Calculations on the reaction Ru(Me-amd)2(CO)2* → Ru(CH3NC(CH3)NCH2)(Me-amd)(CO)2* + H* on Ru(10-15) precovered with 10.6 B per nm² (1.69 nm² cell, Me-amd: N,N'-dimethylacetamidinate) with rev-vdW-DF2 (remark: this method missed its lab check on clean surfaces' barriers; the barrier may be far too high, as the path may not begin at the reactant's lowest pose; the surface itself rearranges; the search may have missed a lower arrangement of the layer; it binds differently on the clean surface) yield an energy of the transition state less that on the clean surface, both relative to the gas of 2.29 eV.